{"compound": "dissociation of adsorbed CFO into adsorbed CO and F on Ru(0001)", "method": "rev-vdW-DF2", "transition-state C–F bond length for the bond being broken [angstrom]": 1.46, "absolute value of the transition-state imaginary frequency, frozen slab [1/cm]": 73, "net Bader charge of the adsorbate at the transition state [e]": -0.68, "zero-point energy correction to the forward activation energy [eV]": -0.04}
{"compound": "(2×1) Si(100) with one hydrogen atom chemisorbed on each atom of the surface dimers", "system": "etch step (*Si)2(*SiH)SiF + HF(g) + H2O(g) → (*Si)2SiF2 + *SiH2 + H2O(g) (HF breaking the Si-Si dimer bond, with H2O as the proton's relay; doped with P; P in place of a subsurface Si, two bonds from the site), A_cell = 1.18 nm²", "method": "HSE06-D3(BJ)//r2SCAN+rVV10", "remark": "a state is metallic, and so sensitive to the k-mesh; for very heavy doping, and the dopant's effect is uncertain by about 0.1 eV; its electronic state is in doubt; its k-points omit Γ, so the gap may be too wide", "computed gap between the highest occupied and lowest unoccupied levels of the thin slab, surface states included, after the step and loss of any gaseous product [eV]": 0.04}
{"compound": "amorphous Ta2O5 with 4.7 OH per nm²", "system": "inhibitor layer of pyridine (bound by pyridine → pyridine*), 1.27 nm² cell, 0.8 molecules per nm²", "method": "transition-state theory on r2SCAN+rVV10", "remark": "this method missed its lab check on layers' densities and losses; one patch of a glass that a learned potential made; the slab has a lower form", "decadic logarithm of the molecular desorption rate constant in s⁻¹ at 150 °C": 0.8, "decadic logarithm of the molecular desorption rate constant in s⁻¹ at 250 °C": 3.9, "decadic logarithm of the molecular desorption rate constant in s⁻¹ at 350 °C": 6.0, "decadic logarithm of the molecular desorption rate constant in s⁻¹ at 450 °C": 7.5}
{"compound": "low-density a-InGaZnO4 (ρ = 4.75 g/cm³)", "system": "In atom (bonded to 5 O; 2.56 Å from the defect) at interstitial H (charge +1; as a hydroxyl; nearest metals In at 2.6 Å, In at 2.6 Å, In at 3.0 Å, Ga at 3.0 Å and Zn at 3.3 Å)", "method": "HSE06 on r2SCAN geometries", "remark": "such values missed their lab check, which had only other elements; a learned potential made the glass; the sign means little, as η is near 1", "¹¹⁵In NQCC (C_Q) [MHz]": 246}
{"compound": "Cu2O(100) with 5.6 bridging OH per nm² (a model of copper's native oxide)", "system": "tricarbonyl(trimethylenemethane)ruthenium adsorbed, 1.43 nm² cell", "method": "r2SCAN+rVV10", "remark": "not checked against measurements", "molecular E_ads, negative for exothermic adsorption [eV]": -0.72}
{"compound": "clean (111) surface of copper", "system": "C atom (bonded to 3 H and Al; one of 2 alike) of intact adsorbed AlMe2Cl, θ = 1.14 nm⁻²", "method": "r2SCAN ΔSCF on r2SCAN+rVV10 geometries", "remark": "its lab check passed, but had no case like this", "C 1s binding energy (referenced to the Fermi level, calibrated to one measured line) [eV]": 282.78}
{"compound": "interstitial O2 molecule in Ga2O3 (amorphous)", "system": "electron chemical potential at the CBM, O2 gas reservoir", "method": "DD-PBE0", "remark": "a learned potential made the glass; not checked against measurements, and a related check on crystals missed; without dispersion", "s.d. of the q = 0 defect formation energy (DFE) among sites next to voids [eV]": 0.52, "s.d. of the q = -1 defect formation energy (DFE) among sites next to voids [eV]": 0.56, "s.d. of the q = -2 defect formation energy (DFE) among sites next to voids [eV]": 0.37}
{"compound": "second transition state in the aqueous oxidation of the Ge-Si bond of Ge(SiH3)(OH)2-SiH3 (a cluster model of SiGe) by H2O2", "system": "3 further explicit waters, etchant at 1 mol/L, multistep oxidation; at this point: Ge-Si breaks", "method": "B3LYP-D4/C-PCM", "internuclear distance of the scissile Ge–Si bond to the leaving group [angstrom]": 2.593, "imaginary frequency magnitude [1/cm]": 81}
{"compound": "nickel monoaluminide", "space_group": "Pm-3m", "system": "shear displacement of 1/2[1-11] across the (110) slip plane, ε_∥ = −2% (biaxial, in-plane, tension positive)", "method": "PBEsol on r2SCAN geometries", "remark": "not checked against measurements", "unstable stacking fault energy γ_usf with in-plane relaxation also allowed [mJ/m²]": 762}
{"compound": "Si–O bond scission in aqueous Si(OSiH3)2(OH)-OSiH3, a molecular model of SiO2, by H2O with the aid of NH3", "system": "3 added explicit waters, c(etchant) = 1 mol/L, along the associative path", "method": "r2SCAN-D4/SMD//B3LYP-D4", "remark": "this method missed its lab check", "Gibbs free energy of the reactant complex relative to the separated reactants at 25 °C [kJ/mol]": 5.3, "first transition-state free energy with respect to infinitely separated reactants (silicon–oxygen bond formation and hydrogen transfer, 25 °C) [kJ/mol]": 45.6, "relative Gibbs energy of the intermediate adduct (25 °C, separated reactants taken as zero) [kJ/mol]": 26.6, "Gibbs free energy of TS2 (Si–O bond cleavage) relative to the separated reactants at 25 °C [kJ/mol]": 48.8, "ΔG of the product complex vs. separated reactants (25 °C) [kJ/mol]": 5.1}
{"compound": "gaseous CrO2Cl2", "system": "name: dichlorodioxochromium", "method": "binary-encounter-Bethe (BEB) theory on Hartree-Fock orbitals with an ωB97M-V threshold", "remark": "not checked against measurements; its ionization threshold is unsure; Hartree-Fock's electronic state may differ from DFT's", "total electron impact ionisation cross-section at 200 eV [Å²]": 8.79, "total electron impact ionisation cross-section at 500 eV [Å²]": 5.43, "total electron impact ionisation cross-section at 1000 eV [Å²]": 3.37}
{"compound": "bare Mo(110)", "system": "Si atom (in Cl3Si; bonded to 3 Cl, and to 2 Mo of the surface) of the adsorbed product of the step SiCl4 → SiCl3* + Cl*, coverage 0.89 per nm²", "method": "RPBE ΔSCF on r2SCAN+rVV10 geometries", "remark": "not checked against measurements; the product may have lower forms", "Si 2p3/2 CLS relative to Si coordinated to 4 Cl in an isolated SiCl4 molecule, with the pre-adsorption surface work function added [eV]": -4.34}